formula	space group	case	theory	remark	result
amorphous InGaZnO_x (In/Ga/Zn molar ratio 3/1/1)	-	In atom (with a share of the trapped electrons; neighbours O at 2.14, 2.18, 2.22 and 2.23 Å; nearest metal Ga at 2.60 Å; 2.26 Å from the defect) at an O vacancy holding one H (charge -1; as H on metal; the missing O was bonded to 3 In and 1 Zn; nearest metals In at 2.0 Å, Zn at 2.2 Å, In at 2.3 Å, In at 2.3 Å and Ga at 3.0 Å)	r²SCAN	not checked against measurements; a learned potential made the glass; it may ionize in a larger cell; metals trap two of the electrons, and in HSE06 such forms are almost never as stable as charge +1; includes a lasting rearrangement of the glass; without the cell's charged background, about 0.2 eV higher per unit of positive charge; with the core hole its sign may differ	In 1s XPS binding energy shift (initial-state approximation) referenced to the mean of all In sites in the defect-free film -0.05 eV; In 1s binding energy shift without final-state effects, relative to the same atom in the absence of the defect -0.27 eV
clean In0.5Ga0.5As(110)	-	Cl atom (in Cl3Si; bonded to Si; one of 3 alike) of reacted SiCl4 (split into Cl3Si (on As) and Cl (on Ga)), areal coverage of 0.69 per square nanometer	r2SCAN on r2SCAN+rVV10 geometries	the alloy is an ordered stand-in; other products may be lower	ground-state q_Bader(Cl) -0.75 e; q_Bader(Cl) with the core hole (hole charge included) -0.03 e; number of electrons gained by the adsorbate on core-hole formation from Bader analysis, which overestimates the charge transfer 0.40; initial-state ΔBE(Cl 2p3/2) range across like atoms (max − min) 0.42 eV
polar orthorhombic (Pca21) HfO2 with Mg on 3.12% of the cation sites and compensating vacancies on 1.56% of the O sites	-	clamped to the polar phase's (001) plane at +2% biaxial strain, in its own lowest orientation, one quasi-random Hf31MgO63 cell	r2SCAN+rVV10	-	effective coordination number around Mg 5.2; d_mean(Mg), bond length 2.100 Å; effective coordination number around Hf 6.6; d_mean(Hf), bond length 2.135 Å; effective coordination number around O 3.4; d_mean(O), bond length 2.134 Å
reaction of H2O2 with Sc(OH)F(H2O)–OSc(OH)2(H2O) (model compound for Sc2O3) in water that cleaves the Sc–O linkage but not the reagent's O–O bond	-	3 additional explicit water molecules, 1 M etchant, pathway in which the metal first binds the incoming group	r2SCAN-D4/SMD//B3LYP-D4	this method missed its lab check; includes the metal's uptake of water; the metal may hold too few waters; forms with a further bridge, which can be much lower, were left out	G(reactant complex) − G(separated reactants) at 25 °C -80.1 kJ mol⁻¹; ΔG‡(TS1) vs. separated reactants (Sc–O formation, 25 °C) -55.6 kJ mol⁻¹; Gibbs energy change at 25 °C from the separated reactants to the first intermediate (bond uncleaved, metal bearing a new group other than water) -88.8 kJ mol⁻¹; relative free energy of the bond-intact second intermediate bearing a new non-aqua ligand on the metal (25 °C, sum of isolated reactants set to zero) -95.2 kJ mol⁻¹; ΔG(separated reactants → Sc-O cleavage TS3) at 25 °C -63.7 kJ mol⁻¹; Gibbs energy ΔG of the post-reactive complex relative to the reactants at infinite separation (25 °C) -77.5 kJ mol⁻¹
pristine monoclinic ZrO2(-111)	-	surface Zr atom (bonded to 6 O, and to Cl of the adsorbate; 1.3 Å below the adsorbate-free surface's top heavy atom; one of 4 alike) beside reacted GeCl4 (split into Cl3Ge (on O and Zr) and Cl (on Zr)), areal coverage of 0.75 per square nanometer	r2SCAN on r2SCAN+rVV10 geometries	other products may be lower	ground-state q_Bader(Zr) 2.63 e; q_Bader(Zr) with the core hole (hole charge included) 2.65 e; initial-state ΔBE(Zr 3d5/2) range across like atoms (max − min) 0.34 eV
GaN	-	Mg incorporated on the Ga sublattice adjacent to Fe incorporated on the Ga sublattice, charge 0, spin 2, about Cs symmetry, nucleus: Fe with 4 N at 1.85 to 1.93 Å, part of the defect and with the most spin	HSE	-	integrated spin magnetization in the atom's Voronoi volume 3.747 electrons; s contribution to the site's PAW-sphere spin magnetisation 0.019 electrons; integrated p spin density inside the atomic PAW sphere 0.072 electrons; N_d↑ − N_d↓ in the atom's PAW sphere 3.575 electrons
adsorbed F atom on the Mo(111) surface	-	1.9 F/nm², most stable site	rev-vdW-DF2	-	signed vertical distance of F above the clean slab's top atoms 1.34 Å; F–Mo NN distance 2.11 Å; Bader charge on F -0.72 e
SiBCN glass (H atomic fraction 8%, model stoichiometry Si28B24N54C8H10)	-	reaction Si-C + CH3OH → Si-OCH3 + H-C of one molecule with one Si-C bond, for one representative 1.9 Å Si–C bond, attacked Si coordinated by 2 N and 2 C, leaving C by 2 B and 2 Si, at 95°, 115° and 130° to the breaking bond	r2SCAN+rVV10	this method missed its lab check on reaction energies; the glass is a bond-switching model; other bonds change too; this glass's gap and easiest reactions may be those of defects; the attacked bond doesn't fully break	ΔE_r with respect to the isolated gas molecule and the empty glass host (exothermic if < 0) 2.43 eV
diamond (Fd-3m) with 0.781% of the C atoms replaced by As (1.4×10²¹ cm⁻³)	-	periodic charge-neutral doping, pristine r2SCAN lattice constants, SOC not included	LAK on r2SCAN geometries	not checked against measurements	ε_F − ε_c for the undoped host with a jellium background at matched electron concentration 0.264 eV
Zn replacing Al near the interface of an amorphous Al2O3 layer on amorphous InGa3Zn2O8	-	interface 2, depth 1.3 Å into a-Al2O3, 4 oxygen neighbors	HSE	one site in one model; shallow levels aren't counted; a charge may be bound only by the small cell	stable defect charge at E_F − E_V = 0, with E_V that of a-InGa3Zn2O8 1 e; stable charge state at the CBM of amorphous InGa3Zn2O8 -1 e
BeTe	#216	[110] tensile deformation with full transverse and shear relaxation	RPBE	-	true tensile stress σ at ε = 30% 10.5 GPa
pristine InP(110)	-	reaction SbH3(g) → SbH2* + H* (dissociative adsorption; SbH2 goes to the In atom and H to the P atom) at two bonded surface atoms (bare In and bare P), simulation box cross-sectional area: 1.47 nm2	rev-vdW-DF2//r2SCAN+rVV10	not checked against measurements	E_ads before reaction (negative = bound) -0.58 eV; reaction energy relative to the separated reactants -1.11 eV